Task: estimate the VASP (PBE, rigid bands) result for Cl|Si1Ge4Si1|NC at +0.5% strain with 10.5×10¹² holes per cm².
Answer: Stark shift of the band gap -30 meV, applied gate bias -1.43 V and t_CET 1.71 nm

Q: What does our DFT code (LDA, charged gate) give for F|Si1Ge1|F at −3% strain with 20×10¹² holes per cm²?
A: The Stark shift of the band gap is -68 meV.

Q: What does r2SCAN meta-GGA give for H|Ge2|CN at +3% strain with 14.5×10¹² holes per cm²?
A: The Stark shift of the band gap is -34 meV and the applied gate bias is -1.45 V.

Task: estimate the r2SCAN meta-GGA result for Br|Si4|Cl with 20×10¹² holes per cm².
Answer: Stark shift of the band gap -33 meV, applied gate bias -2.24 V and t_CET 1.41 nm

Q: What does our DFT code (LDA, rigid bands) give for Br|Si3|H at +1% strain with 18×10¹² holes per cm²?
A: The Stark shift of the band gap is 33 meV, the applied gate bias is -2.25 V and the t_CET is 1.47 nm.

Q: What does Quantum ESPRESSO (PBE, charged gate) give for H–Si2Ge1–H carrying 4×10¹² extra electrons per square centimeter under 0.5% tension?
A: The Stark shift of the band gap is -95 meV, the applied gate bias is 1.16 V and the t_CET is 1.84 nm.

Task: estimate the DFT code (LDA, rigid bands) result for CN|Si5|CH3 at −1% strain with 22×10¹² electrons per cm².
Answer: Stark shift of the band gap -63 meV

Q: What does our DFT code (LDA, rigid bands) give for the Cl/Ge2Si3/NC stack compressed by 2% and carrying 2.5×10¹³ holes cm⁻²?
A: The Stark shift of the band gap is 154 meV and the t_CET is 1.63 nm.

Q: What does VASP (PBE, rigid bands) give for CN|Si1Ge1Si1|F at +0.5% strain with 4×10¹² electrons per cm²?
A: The Stark shift of the band gap is 6 meV, the applied gate bias is -2.76 V and the t_CET is 2.09 nm.

Q: What does Quantum ESPRESSO (PBE, charged gate) give for CH3|Ge2|Br at +1.2% strain with 6×10¹² holes per cm²?
A: The Stark shift of the band gap is -20 meV.

Task: estimate the DFT code (LDA, charged gate) result for Br|Ge4|Cl at −0.7% strain with 8.5×10¹² holes per cm².
Answer: Stark shift of the band gap -22 meV and applied gate bias -1.52 V

Task: estimate the VASP (PBE, rigid bands) result for hole-doped H/Si2Ge2Si2/CH3 (1.65e13 cm⁻², strain −3%).
Answer: Stark shift of the band gap -51 meV

Task: estimate the Quantum ESPRESSO (PBE, charged gate) result for CCH|Ge1Si1|H at +0.5% strain with 11×10¹² electrons per cm².
Answer: Stark shift of the band gap 49 meV

Task: estimate the VASP (PBE, rigid bands) result for H|Si3|Cl at −2% strain with 19.5×10¹² electrons per cm².
Answer: Stark shift of the band gap -46 meV

Q: What does our DFT code (LDA, charged gate) give for H|Si1Ge1Si2|H at +3% strain with 11×10¹² electrons per cm²?
A: The Stark shift of the band gap is 4 meV, the applied gate bias is 1.26 V and the t_CET is 1.81 nm.

Task: estimate the DFT code (LDA, rigid bands) result for Br|Si2|Br at +2% strain with 25×10¹² electrons per cm².
Answer: Stark shift of the band gap -8 meV, applied gate bias 1.47 V and t_CET 1.40 nm